When ordered Ge0.5Si0.5N (#160) (-1% biaxial strain in the (0001) plane) is calculated with PBE+D3(BJ), the a-axis length is 2.915 Å, the length of lattice vector c is 21.01 Å, the density ρ is 4.146 g/cm^3, the average nearest-neighbour interatomic distance is 1.813 Å, the d_min(Ge–first shell) is 2.000 Å and the maximum distance from Ge to its first-shell neighbors is 2.000 Å.
When a two-dimensional structure of CrTe2 (-0.8% uniaxial strain along a shortest lattice vector) is calculated with r²SCAN, the vacuum work function is 5.41 eV.
When ReMo3S8 (#6) (+1.6% biaxial strain in the (001) plane) is calculated with LDA, the N(E) within ~0.4 eV of E_F is 0.265 states/eV per atom.
We ran GGA-PBE on Al4Ti3 (#12) and found that its V/N is 16.4 Å³/atom.